- wurtzite GaN with Ca on 16.7% of the cation sites and Si on 16.7% of the cation sites, stress-free, one quasi-random Ga32Ca8Si8N48 cell, uniform polarization reversal through the layered hexagonal structure: DFT (PBEsol) (remark: the same calculation in r2SCAN+rVV10 missed its lab check; real films switch at far lower fields) theoretical intrinsic coercivity from the steepest slope of the polarization-reversal path, forward 41.8 MV/cm, intrinsic coercive field from the maximum slope of the switching path, backward 44.2 MV/cm